Computed values

compound & symmetry & case & functional & result \\
\hline
ZrTi₃O₈ & #115 & - & PBE+rVV10L & theoretical direct gap E_g,dir 2.248 eV \\
TiCuAl₂ & #44 & +1.5% [010] uniaxial strain & DFT-PBE & V/N 15.2 A^3/atom \\
Al4Se3S & P3m1 & -1.5% biaxial strain in the (0001) plane & DFT (LDA) & electron effective mass m* 0.81 m0 \\
In₂B₃N₄P & #44 & - & DFT-PBEsol & formation energy from the elements -0.11 eV per atom \\